plumbous fluoride (space group Fm-3m, #225), (111)-plane biaxial strain: -1.5% | DFT-PBE | calculated Eg 4.41 eV; vs experiment: unstrained PbF2 (CaF2 type, Fm-3m): band gap = 5.0 eV (approximate)
Ru2PtNi (space group P4mm) | DFT-PBE | lattice parameter a 2.697 Å | unit-cell edge length c 7.464 Å | calculated density 13.95 g/cc | mean distance to the closest neighbouring atom 2.629 Å | shortest Ni–neighbor distance in the first coordination shell 2.611 Å | longest Ni bond length in the first coordination shell 2.697 Å